First-principles data

Within r2SCAN+rVV10, one Ar atom in hydrogenated amorphous silicon carbonitride (SiCN:H) with 21% H (modelled as Si46N32C26H28) (at one cell's lowest site, centred 2.52 Å from the nearest atom of the undisturbed glass, closest contact Ar to H 2.58 Å, at rest) (remark: the glass is a bond-switching model) is found to have a Bader charge of Ar of -0.02 e, a largest displacement of an atom of the glass of 0.08 Å and a strain energy of the glass of 0.01 eV.

Within r2SCAN+rVV10, one Ar atom in normal-density amorphous SiO2 generated by bond switching (at one cell's bottleneck, in a ring of 7 Si and 7 O atoms, centred 2.33 Å from the nearest atom of the undisturbed glass, closest contact Ar to O 2.62 Å, at the transition state) (remark: the glass is a bond-switching model) is found to have a Bader charge of Ar of -0.01 e, a largest displacement of an atom of the glass of 0.36 Å and a strain energy of the glass of 0.32 eV.

One Ar atom in non-crystalline Si4O5N2 (at one cell's bottleneck, in a ring of 6 Si, 3 N and 3 O atoms, centred 2.01 Å from the nearest atom of the undisturbed glass, closest contact Ar to O 2.62 Å, at the transition state) was studied in r2SCAN+rVV10 (remark: a learned potential made the glass), where its Bader charge of Ar equals -0.03 e, its largest displacement of an atom of the glass equals 0.65 Å and its strain energy of the glass equals 0.64 eV.

Within r2SCAN, Ar at a vacancy trap on the Al sublattice of cubic Al3Sc (space group No. 221) (Ar next to 4 Sc and 8 Al) is found to have a Bader charge of Ar of -0.30 e and a Bader volume of Ar of 18.2 Å³.

Within r2SCAN+rVV10, one Ar atom in non-crystalline GeS2 (at one cell's lowest site, centred 3.77 Å from the nearest atom of the undisturbed glass, closest contact Ar to S 3.76 Å, at rest) (remark: a learned potential made the glass) is found to have a Bader charge of Ar of -0.02 e, a largest displacement of an atom of the glass of 0.03 Å and a strain energy of the glass of 0.00 eV.

Within r2SCAN+rVV10, one Ar atom in Si22C22O33H66 supercell representing low-k OSG (SiCOH) with one terminal methyl per Si (at one cell's bottleneck, centred 1.78 Å from the nearest atom of the undisturbed glass, closest contact Ar to H 2.56 Å, at the transition state) (remark: the glass is a bond-switching model) is found to have a Bader charge of Ar of -0.01 e, a largest displacement of an atom of the glass of 1.60 Å and a strain energy of the glass of 0.33 eV.

One Ar atom in non-crystalline SiC hydrogenated to 42 at.% H (cell formula Si40C44H60) (at one cell's lowest site, centred 2.85 Å from the nearest atom of the undisturbed glass, closest contact Ar to H 2.86 Å, at rest) was studied in r2SCAN+rVV10 (remark: the glass is a bond-switching model), where its Bader charge of Ar equals -0.01 e, its largest displacement of an atom of the glass equals 0.03 Å and its strain energy of the glass equals 0.00 eV.

One Ar atom in amorphous SiO2 (OH/Si = 1/6, modeled as Si36O75H6) (at one cell's lowest site, centred 3.01 Å from the nearest atom of the undisturbed glass, closest contact Ar to O 3.11 Å, at rest) was studied in r2SCAN+rVV10 (remark: the glass is a bond-switching model), where its Bader charge of Ar equals 0.00 e, its largest displacement of an atom of the glass equals 0.10 Å and its strain energy of the glass equals 0.01 eV.

One Ar atom in amorphous hydrogenated silicon nitride (SiN:H) with 20 atomic percent hydrogen (simulation cell Si44N62H26) (at one cell's bottleneck, in a ring of 9 Si and 9 N atoms, centred 1.69 Å from the nearest atom of the undisturbed glass, closest contact Ar to H 2.23 Å, at the transition state) was studied in r2SCAN+rVV10 (remark: the glass is a bond-switching model), where its Bader charge of Ar equals -0.03 e, its largest displacement of an atom of the glass equals 0.74 Å and its strain energy of the glass equals 0.63 eV.

One Ar atom in non-crystalline Si2N2O (at one cell's bottleneck, in a ring of 6 Si, 2 N and 4 O atoms, centred 1.97 Å from the nearest atom of the undisturbed glass, closest contact Ar to N 2.38 Å, at the transition state) was studied in r2SCAN+rVV10 (remark: a learned potential made the glass), where its Bader charge of Ar equals -0.03 e, its largest displacement of an atom of the glass equals 0.46 Å and its strain energy of the glass equals 1.33 eV.

One Ar atom in non-crystalline TiO2 (at one cell's lowest site, centred 1.79 Å from the nearest atom of the undisturbed glass, closest contact Ar to O 2.58 Å, at rest) was studied in r2SCAN+rVV10 (remark: a learned potential made the glass; bonds of the glass change), where its Bader charge of Ar equals -0.01 e, its largest displacement of an atom of the glass equals 1.06 Å and its strain energy of the glass equals 0.54 eV.

One Ar atom in non-crystalline Al3O3N (at one cell's lowest site, centred 2.08 Å from the nearest atom of the undisturbed glass, closest contact Ar to Al 2.39 Å, at rest) was studied in r2SCAN+rVV10 (remark: a learned potential made the glass), where its Bader charge of Ar equals -0.08 e, its largest displacement of an atom of the glass equals 0.46 Å and its strain energy of the glass equals 0.62 eV.